With r²SCAN+rVV10, we obtain for Immm LiC(101) on P63mc GaN(10-10) a work of separation of 0.981 J/m^2, a shortest distance across the interface of 1.95 Å and an interface dipole potential of -1.09 eV.

With r²SCAN+rVV10, we obtain for Y<sub>2</sub>C(0001) on a monoclinic ZrO<sub>2</sub>(110) substrate (remark: this method failed a lab check: work of separation) a work of separation of 1.70 J/m^2.

With r²SCAN+rVV10, we obtain for K2PtCl4(001) [P4/mmm]/Al2O3(01-12) [R-3c] a work of separation of 0.341 J/m^2, a shortest distance across the interface of 2.50 Å and an interface dipole potential of -2.94 eV.

With r²SCAN+rVV10, we obtain for Ta(110) on a MoO<sub>3</sub>(100) substrate (remark: this method failed a lab check: work of separation) a work of separation of 3.82 J/m^2.

Calculations on KPrO<sub>2</sub>(10-14) on a rhombohedral Al<sub>2</sub>O<sub>3</sub>(11-23) substrate with r²SCAN+rVV10 yield a work of separation of 1.97 J/m^2, a shortest distance across the interface of 1.75 Å and an interface dipole potential of -2.21 eV.

Calculations on ZnTe(110) on a LiO(11-20) substrate with r²SCAN+rVV10 yield a work of separation of 0.518 J/m^2, a shortest distance across the interface of 2.02 Å and an interface dipole potential of 1.55 eV.

With r²SCAN+rVV10, we obtain for YOF(0001) on a NaYS<sub>2</sub>(10-11) substrate, lattice match 3 a work of separation of 0.815 J/m^2, a shortest distance across the interface of 2.15 Å and an interface dipole potential of -0.799 eV.

With r²SCAN+rVV10, we obtain for ferroelectric orthorhombic ZrO<sub>2</sub>(100) on a HfO<sub>2</sub>(010) [Pbca] substrate a work of separation of 3.64 J/m^2, a shortest distance across the interface of 2.01 Å and an interface dipole potential of 0.237 eV.

With r²SCAN+rVV10, we obtain for Cu<sub>2</sub>ZnSiS<sub>4</sub>(110) on a KCl(100) substrate a work of separation of 0.266 J/m^2, a shortest distance across the interface of 2.40 Å and an interface dipole potential of 1.27 eV.

With r²SCAN+rVV10, we obtain for Au(110) on a La<sub>2</sub>TiO<sub>5</sub>(100) substrate (remark: this method failed a lab check: work of separation) a work of separation of 1.18 J/m^2.

Calculations on Nb(110) on a RuO<sub>2</sub>(110) substrate with r²SCAN+rVV10 yield a work of separation of 4.58 J/m^2, a shortest distance across the interface of 1.90 Å and a Φ(Nb) − Φ(RuO<sub>2</sub>) of -0.676 eV.

Calculations on RuS<sub>2</sub>(100) on an In<sub>2</sub>S<sub>3</sub>(001) substrate with r²SCAN+rVV10 yield a work of separation of 1.11 J/m^2, a shortest distance across the interface of 2.52 Å and an interface dipole potential of -0.0283 eV.